formula; space group; case; method; remark; formation energy E_f [eV]
ordered Hf0.5Ti0.5N; P2/m; neutral Hf monovacancy (VHf) (site 2 of 2), 24-atom host supercell, chemical potentials taken from the elemental phases; PET-OMat-S (machine-learned potential); -; 2.77
β-bismuth(I) iodide; -; neutral I antisite on the Bi site (IBi) (3-fold site), Bi-rich limit, 24-atom supercell; r2SCAN+rVV10; doubtful: it includes the strain energy of another functional's geometry; 1.71
GaTe; -; neutral Te-on-Ga antisite in a sheet, 36-atom cell, Ga-rich; WC; doubtful: it includes the strain energy of another functional's geometry; 2.81
Ba2TiTaO6; P4/mmm; neutral Ti self-interstitial (Ti_i), 30-atom host supercell, chemical potentials taken from the elemental phases; DFT (PBE); doubtful; 5.32